Computed values

In the lab, LiF (Fm-3m) shows a shear modulus of 48.98 GPa (rock salt, 298 K, adiabatic, Hill average from single-crystal constants, ultrasonic pulse) and a Young's modulus of 91 GPa.
Task: estimate the r²SCAN result for B1 lithium fluoride.
Answer: shear modulus μ 58 GPa and Young's modulus of elasticity 139 GPa

Task: estimate the r2SCAN+rVV10 result for LiScGeS4 (space group No. 62).
Answer: magnetic moment 0.0 μB per atom